Formula & Symmetry & System & Theory & Unit-cell parameter a [angstrom] & b [angstrom] & c-axis lattice parameter [angstrom] & Average bond length at the dopant site (4 nearest neighbors) [angstrom] & Relative change in mean atomic volume [%] \\
\hline
lead hafnate & Pbam, no. 55 & Al_Pb (4-fold site), 1 out of 8 & GGA-PBEsol & 5.849 & 11.46 & 8.124 & 1.832 & -2.198 \\